The point defect W_Sc in bixbyite Sc₂O₃ (Wyckoff 8a site, 6-fold coordinated by O, mean neighbour distance 2.12 Å) was studied in DD-RSH-CAM, where its shortest W–O bond length, q = -3 equals 2.21 angstrom and its W dopant offset from the lattice site at q = -3 equals 0.43 angstrom.
Within ωB97M-V/SMD//B3LYP-D4, the cleavage of the Zr–O bond by aqueous H₂PO₄⁻ in the Zr(OH)₃-OZr(OH)₃ cluster model of ZrO₂ (3 additional explicit waters, etchant concentration 1 mol L⁻¹, via initial coordination of the entering ligand to the metal, not the lowest route located) (remark: this method missed its lab check; the metal has fewer neighbors than in many solids, so may react far more easily than its film; the metal may hold too few waters; ωB97M-V's barriers on metals are below measured ones; forms with a further bridge, which can be much lower, were left out) is found to have a Δ‡G at 25 °C (greatest increase from the reactants or any preceding local minimum) of 49.8 kJ/mol.
Within harmonic transition-state theory on RPBE//rev-vdW-DF2, the reaction Cu(hfac)(cod)* → Cu(hfac)* + cod* on Al-terminated θ-CuAl2(001) precovered with 15.9 Al per nm² (1.83 nm² cell, cod: 1,5-cyclooctadiene, hfac: hexafluoroacetylacetonate) (remark: the saddle has no imaginary mode on a rigid slab; the surface itself rearranges; may be too fast, as any rise to the separated fragments isn't counted) is found to have a log10 of the reaction probability per gas-surface collision at 300 °C of -4.1.
Ge_Si–Hᵢ in alpha-quartz SiO₂ (N↑ − N↓ equivalent to 0 μB at q = +1 and 1 μB at q = 0) was studied in DFT-HSE06 (remark: it has rearranged away from the named sites; one charge is never the lowest (negative U); other motions may carry the capture; one vibration describes it poorly; such barriers missed their lab check, and real ones can be far lower), where its Marcus barrier for electron capture in charge state +1 equals 0.00 eV.
A Si atom (in Cl3Si; bonded to 3 Cl, and to O of the surface) of the adsorbed product of the step Si2Cl6 → SiCl3* + SiCl3* (SiCl3 = trichlorosilyl) on bare MgO (100) substrate (coverage = 0.71/nm2) was studied in r2SCAN ΔSCF on r2SCAN+rVV10 geometries (remark: not checked against measurements; the product may have lower forms), where its Si 2p3/2 binding energy minus that of Si bonded to 3 Cl and Si in gaseous Si₂Cl₆ equals -0.94 eV, its initial-state Si 2p3/2 binding energy shift with respect to Si bound to 3 Cl and another Si in gaseous Si₂Cl₆ equals -0.32 eV and its core-hole screening contribution to the Si 2p3/2 binding energy shift with respect to Si bound to 3 Cl and another Si in gaseous Si₂Cl₆ equals -0.62 eV.
Within r2SCAN+rVV10, wurtzite ZnO with Y on 4.17% of the cation sites and compensating vacancies on 2.08% of the cation sites (stress-free, one quasi-random Zn45Y2O48 cell) is found to have a crystal density of 5.703 g cm⁻³, an effective polar phonon frequency (⊥ c) of 376 cm-1 and an effective polar-mode frequency along the c-axis of 362 cm-1.
Within DD-PBE0 on HSE06 geometries, the point defect Ru_Al in wurtzite AlN [No. 186] (charge -1, spin 1, about C3v symmetry, nucleus: N with 3 Al at 1.86 Å and 1 Ru at 2.13 Å, 2.13 Å from the atom with the most spin) (remark: the ground state is unsure) is found to have a ¹⁴N isotropic hyperfine coupling constant of -1.63 MHz, a ¹⁴N anisotropic hyperfine constant b (A∥ = a + 2b) of -0.70 MHz, a ¹⁴N nuclear quadrupole coupling constant of 1.73 MHz and a net spin within the atom's Voronoi cell of 0.010 electrons.
A Ga atom (neighbours O at 1.83, 1.85 and 1.94 Å; nearest metal Zn at 2.84 Å; 1.85 Å from the defect) with the most spin in its sphere at an O vacancy (charge +1; the missing O was bonded to 2 Ga and 1 Zn; nearest metals Ga at 1.9 Å, Zn at 2.5 Å, Zn at 2.9 Å, Ga at 3.2 Å and Ga at 3.5 Å) in a-Ga-Zn-O (cation ratio Ga:Zn = 2:1) was studied in DFT-r2SCAN (remark: not checked against measurements; a learned potential made the glass; this method's Ga and In couplings were 30 to 70% too small in two measured radicals; the isotropic part lacks core polarization; this form is never the stable one in HSE06), where its isotropic ⁶⁹Ga hyperfine interaction A_iso equals 2771 MHz, its smallest-magnitude principal value of the ⁶⁹Ga hyperfine tensor equals 2702 MHz, its intermediate-magnitude principal value of the ⁶⁹Ga hyperfine tensor equals 2703 MHz and its ⁶⁹Ga hyperfine coupling Azz (largest-magnitude principal value) equals 2908 MHz.
Within LC-ωPBE-D3(BJ)/SMD//B3LYP-D4, the reaction of [SiH₂(OH)(BH₃)]⁻ with S(O)₂(OH)(OOH) in water to give [SiH₂(OH)(OBH₃)]⁻ and H₂SO₄ (purely implicit solvation in pure water, undissociated molecules at 1 M) (remark: checked against only a few measurements) is found to have a ΔrG(25 °C) of -494.6 kJ/mol.
Within HSE06 on r2SCAN geometries, an O atom (bonded to 2 In and 2 Zn; 2.78 Å from the defect) at an O vacancy holding one H (charge +1; as H on metal; the missing O was bonded to 2 In and 2 Zn; nearest metals Zn at 1.8 Å, In at 2.0 Å, In at 2.5 Å, Zn at 2.7 Å and In at 3.5 Å) in a-InGaZnO (In:Ga:Zn = 2:1:3) (remark: such values missed their lab check; a learned potential made the glass) is found to have an oxygen-17 quadrupolar coupling C_Q of -2.35 MHz.
Within rev-vdW-DF2, the reaction Co(CO)3(NO)* → Co(CO)3* + NO* on Al/Co-terminated CoAl(110) precovered with 4.4 CH3 per nm² (0.91 nm² cell) (remark: the barrier may be too high, as the path starts above the reactants' lowest state; the saddle has no imaginary mode on a rigid slab; the layer rearranges into a higher form than its reference, and a lower one may exist) is found to have a TS Co···N distance (bond cleavage) of 2.71 angstrom, a net Bader charge of the adsorbate at the transition state of -2.31 e and a ZPE(TS) − ZPE(reactant state) of -0.04 eV.
Within optB86b-vdW on r2SCAN geometries, Si solute in hexagonal tantalum nitride (TaN) [No. 189] (element-rich limits at μi = μi(pure element) or where a vacancy formation energy reaches zero, other compounds neglected) (remark: the same calculation in r2SCAN missed its lab check; may not be converged with the cell's size; this route is in doubt) is found to have an equilibrium activation energy Q for diffusion via Ta vacancies in the Ta-rich limit, measured from its lowest-energy site of 6.65 eV and an equilibrium activation energy Q for diffusion via Ta vacancies in the N-rich limit, measured from its lowest-energy site of 3.97 eV.